Formula	Space group	Functional	Result
Sc4CuAl12	Im-3m	r2SCAN	unscreened Drude plasma energy 3.52 eV; lowest plasmon energy 15.44 eV; plasmonic figure of merit −ε′/ε″ at 633 nm 0.04; fraction of incident sunlight absorbed by an opaque specimen 37 %; luminous transmittance T_lum for a 10 nm thin film 15 %; average interband ε₂ between 800 and 2500 nm 44
Mg4Pd2CuAu	R-3m	r2SCAN	bulk modulus B0 94 GPa
SrMnO2I	Cmcm	r2SCAN+U	conduction-band effective mass 2.60 m_0
RbBa(CO3)F	P-6m2	r2SCAN	C–O nearest-neighbor distance 1.29 angstrom; Ba–F nearest-neighbor distance 2.53 angstrom; Rb–O nearest-neighbor distance 3.16 angstrom
Zn5TeSe4	I-4m2	r2SCAN	modulus of elasticity in shear 28.9 GPa; Young modulus 74.9 GPa; Poisson's ratio 0.30; crystallographic density Dx 5.37 g/cm3; modulus of hydrostatic compression 61.6 GPa; universal anisotropy index A^U 0.76
TiVCo2	P4/mmm	r2SCAN	stiffness matrix element C11 304 GPa; stiffness matrix element C12 123 GPa; stiffness matrix element C13 129 GPa; stiffness matrix element C33 297 GPa; stiffness matrix element C44 95.4 GPa; stiffness matrix element C66 95.2 GPa
C14H12Co3N2O12	P-1	r2SCAN+rVV10	stiffness matrix element C24 -3.8 GPa; stiffness matrix element C25 -1.8 GPa; stiffness matrix element C26 4.6 GPa; stiffness matrix element C34 -16.1 GPa; stiffness matrix element C35 -12.2 GPa; stiffness matrix element C36 3.8 GPa
Rb2TlFeO4	I-4	r2SCAN+U	Fe-site μ_spin magnitude (incl. SOC) 3.74 μB
KLiNpCl5	C2/c	r2SCAN+rVV10	hole effective density of states (Nv) at 300 K 4.2e+20 cm⁻³; valence-band separation Ev1 − Ev2 within the VBM spin channel 0.00 eV; absolute VBM↑–VBM↓ separation 2.89 eV
C26H18N4	P-1	r2SCAN+rVV10	stiffness matrix element C45 1.1 GPa; stiffness matrix element C46 0.3 GPa; stiffness matrix element C56 -0.6 GPa
InHf4N3	P6_3/mmc	r2SCAN	electric field gradient Vzz at In -21.3 ×10²¹ V/m²; EFG asymmetry parameter η at the In site 0.00; In quadrupolar coupling magnitude 398 MHz; frequency of the uppermost In NQR line 66.3 MHz
Li2InSbBr6	R-3	r2SCAN+rVV10	electric field gradient Vzz at Li 0.00 ×10²¹ V/m²; electric field gradient Vzz at In -3.34 ×10²¹ V/m²; EFG asymmetry parameter η at the In site 0.00; In quadrupolar coupling magnitude 62.3 MHz; frequency of the uppermost In NQR line 10.4 MHz; electric field gradient Vzz at Sb 1.32 ×10²¹ V/m²
CsTiI3	C2/c	r2SCAN+U+rVV10	average titanium spin moment with its induced spin polarisation included 2 μB
Mg5Zn2Ga5	C2/m	r2SCAN	V/N 18.4 Å³/atom
Y3ScO6	R-3	r2SCAN shifted to the HSE06 gap	refractive index perpendicular to the c axis at 589 nm 1.94; index of refraction for c-polarized light (589 nm) 1.93
Y2Pd5Au	I4/mmm	r2SCAN	density of states at the Fermi energy 0.18 per eV per atom